Computed values

Calculations on ML ZrSe₂/Td-MoTe₂ with r2SCAN+rVV10 with HSE06 band edges (remark: this method failed a lab check: a barrier's change between two contacts, against spectra) yield an n-type SBH of 0.236 eV and a p-type SBH of 0.806 eV. With r2SCAN with hybrid band edges, we obtain for the interface between a-Be₀.₉Hf₀.₁O₁.₁ and GaN (remark: a learned potential made the glass; this method failed a lab check: barrier for electrons) an electron injection barrier of 2.657 eV.